## gas-phase dissociative ionization e⁻ + ZrCp2Me2 → ZrCp2Me + CH3⁺ + 2 e⁻
r2SCAN-D4//ωB97X-D3(BJ) results
remark: not checked against measurements
thermochemical threshold energy at 0 K: 12.57 eV

## gas-phase EI fragmentation pathway P(OH)2 + e⁻ → [P(OH)]⁺ + OH + 2e⁻
B2GP-PLYP-D3(BJ)//ωB97X-D3(BJ) results
remark: not checked against measurements
thermochemical threshold energy at 0 K: 12.40 eV

## gas-phase dissociative electron attachment e⁻ + Me2NNH2 → CH3N(CH2)NH2 + H⁻, parent molecule: 1,1-dimethylhydrazine
r2SCAN-D4//ωB97X-D3(BJ) results
remark: not checked against measurements
thermochemical threshold energy at 0 K: 3.05 eV

## the gas-phase dissociative ionization e⁻ + ZnHMe → ZnMe + H⁺ + 2 e⁻
B2GP-PLYP-D3(BJ)//ωB97X-D3(BJ) results
remark: not checked against measurements
thermochemical threshold energy at 0 K: 16.85 eV

## gas-phase dissociative electron attachment e⁻ + EtSH → CH3CH2S⁻ + H, parent molecule: ethanethiol
CCSD(T)//ωB97X-D3(BJ) results
remark: not checked against measurements
thermochemical threshold energy at 0 K: 1.77 eV

## dissociative electron attachment to gas-phase WClBr4 yielding Cl⁻ and WBr4
B2GP-PLYP-D3(BJ)//ωB97X-D3(BJ) results
remark: not checked against measurements
thermochemical threshold energy at 0 K: -0.69 eV

## process e⁻ + IrCl(NH2) → IrCl⁻ + NH2 (DEA, gas phase)
ωB97M-V//ωB97X-D3(BJ) results
remark: not checked against measurements; a ground state's spin is unsure
thermochemical threshold energy at 0 K: 1.61 eV

## gas-phase dissociative ionization e⁻ + BH2Ph → BHPh + H⁺ + 2 e⁻
CCSD(T)//ωB97X-D3(BJ) results
remark: not checked against measurements
thermochemical threshold energy at 0 K: 18.10 eV

## gas-phase dissociative electron attachment e⁻ + TaCl3(OMe) → TaCl2(OMe) + Cl⁻
B2GP-PLYP-D3(BJ)//ωB97X-D3(BJ) results
remark: not checked against measurements
thermochemical threshold energy at 0 K: 0.81 eV

## gas-phase ion-pair formation e⁻ + HfCp2Cl2 → HfCp2Cl⁺ + Cl⁻ + e⁻
B2GP-PLYP-D3(BJ)//ωB97X-D3(BJ) results
remark: not checked against measurements
thermochemical threshold energy at 0 K: 7.07 eV

## gas-phase dissociative ionization e⁻ + GaMe2(CH2tBu) → GaMe2 + CH2tBu⁺ (rearranged) + 2 e⁻
ωB97M-V//ωB97X-D3(BJ) results
remark: not checked against measurements
thermochemical threshold energy at 0 K: 9.49 eV

## gas-phase dissociative ionization e⁻ + CF3CF=CH2 → CF3CFCH⁺ (rearranged) + H + 2 e⁻, parent molecule: 2,3,3,3-tetrafluoropropene
r2SCAN-D4//ωB97X-D3(BJ) results
thermochemical threshold energy at 0 K: 12.44 eV